* the reaction Cu(hfac)* → Cu(CF3C(O)CC(CF3)O)* + H* on Cu(111), hfac: hexafluoroacetylacetonate: harmonic transition-state theory on optB88-vdW//rev-vdW-DF2 (remark: the same calculation in rev-vdW-DF2 missed its lab check on barriers) log10 of the forward rate constant in s⁻¹ (200 °C) -11.6, log10 of the forward rate constant in s⁻¹ (300 °C) -7.2, log10 of the forward rate constant in s⁻¹ (400 °C) -4.1, log10 of the backward rate constant in s⁻¹ (300 °C, per site at unit coverages) -0.4